crystal	symmetry	theory	result
hexagonal Hf₅Hg₃N₃	P6₃mc	DFT-r2SCAN	ρ_calc 14.45 g cm⁻³; energy relative to competing phases 41 meV atom⁻¹; cohesive energy per atom 5.41 eV per atom; N(E_F) 0.49 per eV per atom
tetragonal Sr₂PdBON	P4/nmm	r2SCAN+rVV10	energy relative to competing phases 24 meV atom⁻¹